Computed values

Compound	Symmetry	Case	Functional	Remark	Result
orthorhombic TiNbW2Al12	Pmmm	-	optB88-vdW	-	near-Fermi-level density of states (DOS, window half-width ≈ 0.4 eV) 0.353 states/eV per atom
hexagonal ZrAuIn	P-62m	(10-10) face, film thickness 12.4 Å	PET-OMat-S (machine-learned potential)	-	surface formation energy 1.31 J/m^2
tetragonal Ag5Al	P4/mmm	neutral Ag on the Al site, 24-atom supercell	HSE12s	-	near-Fermi-level density of states (DOS, window half-width ≈ 0.4 eV) 0.254 states/eV per atom
Mn2ZrWO8	Cmmm	(010) surface, 10.5 Å film	optB88-vdW	not the ground state; doubtful: it includes the strain energy of another functional's geometry	surface formation energy 0.54 J/m^2
A15 V3Pt	Pm-3n	-	SCAN+rVV10	doubtful: it includes the strain energy of another functional's geometry	enthalpy of formation -0.66 eV atom⁻¹
trigonal In3AlN3As	P3m1	Sn at the As position, 1/4 substitution	r2SCAN+rVV10	-	substitution energy 2.23 eV
tetragonal TaNb6	I4/mmm	(100) face, film thickness 4.9 Å	HSE	doubtful: it includes the strain energy of another functional's geometry	surface formation energy 2.36 J/m^2
rhombohedral Ti2PS2	R-3m	two-dimensional structure, 2 monolayers	r²SCAN	-	near-Fermi-level density of states (DOS, window half-width ≈ 0.2 eV) 0.465 states/eV per atom